DFT results

Within DFT-PBE, the (10-10) surface of Nb2C (P-3m1) (21.7 Å film) is found to have a mean nearest-neighbour distance of 2.178 Å, a geometric slab thickness excluding atomic radii of 20.33 Å and a shortest nearest-neighbor distance of 2.100 Å.